Compound & Case & Theory & Surface formation energy [J/m^2] \\
\hline
ilmenite-type MgSnO$_3$(11$\bar{2}$0) & 7.9 Å film & rigid-ion Morse (force field) & 1.92 \\